Within DFT-PBEsol, Ba2Mg4Pb3Sb (space group P-4m2) is found to have a density of 6.259 g/cm³, a mean distance to the nearest neighbour of 3.057 Å, a lattice constant a of 4.981 Å, a lattice constant c of 11.93 Å, a mean distance from Pb to its 4 nearest neighbours of 2.928 Å and a mean distance from Sb to its 4 nearest neighbours of 2.930 Å.
Ti3Co2NiSiGe2 (space group Pm) was studied in DFT-PBE, where its density equals 6.691 g/cm³, its mean distance to the nearest neighbour equals 2.423 Å, its lattice constant a equals 6.123 Å, its lattice constant b equals 3.749 Å, its lattice constant c equals 6.128 Å and its β of the conventional cell equals 119.5 °.
Within WC, ordered Si0.5Ge0.5C (space group P-4m2) (remark: doubtful: it includes the strain energy of another functional's geometry) is found to have an energy of mixing from SiC and GeC in the F-43m structure of 8.766 meV/atom.
Within DFT-PBE, the (100) surface of monoclinic InGaO3 (space group C2/m) (12.7 Å film) (remark: doubtful: it includes the strain energy of another functional's geometry) is found to have a surface energy of 0.44 J/m².
Hg2TeO4 (space group P2/c) was studied in r2SCAN+D3(BJ), where its formation energy equals -0.66 eV per atom.
A Hf substitutional on Zr in Zr2CN (space group R-3m) (1 in 14) was studied in DFT (r2SCAN), where its lattice constant a equals 3.284 Å, its lattice constant c equals 16.12 Å, its mean distance from the doped site to its 6 nearest neighbours equals 2.298 Å and its change in volume per atom equals -0.350 %.
Within DFT-PBEsol, the TaPtAl2 (010) surface (space group Pmc21) (11.3 Å film) is found to have a surface energy of 2.49 J/m².
the WMoN (110) surface (space group Imma) (4.5 Å film) was studied in DFT-PBE, where its surface energy equals 2.66 J/m².
Within BLYP+D3(BJ), the Zn2CdO3 (100) surface (space group Cmc21) (10.2 Å film) is found to have an ionization energy of 5.89 eV.
Within DFT-PBE, a Si substitutional on P in zincblende GaP (space group F-43m) (1 in 16) is found to have a lattice constant a of 5.512 Å, a mean distance from the doped site to its 4 nearest neighbours of 2.388 Å and a change in volume per atom of 0.506 %.
the CoPd (11-20) surface (space group P-6m2) (8.0 Å film) was studied in DFT (r2SCAN), where its density of states within about 0.2 eV of the Fermi level equals 0.847 states/eV per atom, its spin polarisation near the Fermi level equals -72.43 % and its largest spin moment on one atom equals 2.234 μB.
CoCu (space group P4/mmm) was studied in DFT-PBE, where its density of states within about 0.4 eV of the Fermi level equals 1.033 states/eV per atom, its spin polarisation near the Fermi level equals -67.90 % and its largest spin moment on one atom equals 1.724 μB.